Formula & Symmetry & Case & Functional & Remark & Result \\
\hline
cubic diamond (C) & - & (v$_{C}$ + Be$_{C}$) complex, energetically preferred configuration in each charge state & HSEsol & - & relaxation volume (charge -2, Fermi level at the valence band top) 1.6 Å³; relaxation volume (charge -2, Fermi level at the conduction band bottom) -0.1 Å³; slope of the formation energy with tensile biaxial strain in the (001) plane (charge -2, Fermi level at the valence band top) -84 meV/%; slope of the formation energy with tensile strain under uniaxial stress along [110] (charge -2, Fermi level at the valence band top, minimum over orientations) -134 meV/%; slope of the formation energy with tensile strain under uniaxial stress along [110] (charge -2, Fermi level at the valence band top, maximum over orientations) 51 meV/% \\
orthorhombic Si$_{2}$N$_{2}$O & Cmc2$_{1}$, orthorhombic & (P$_{Si}$ + P$_{Si}$) complex, energetically preferred configuration in each charge state & DD-r²SCAN & the pair may not be bound; not checked against measurements & relaxation volume (charge +2, Fermi level at the valence band top) -15.5 Å³; relaxation volume (charge +2, Fermi level at the conduction band bottom) 4.7 Å³; slope of the formation energy with tensile biaxial strain in the (001) plane (charge +2, Fermi level at the valence band top) 261 meV/%; slope of the formation energy with tensile strain under uniaxial stress along [100] (charge +2, Fermi level at the valence band top) 124 meV/% \\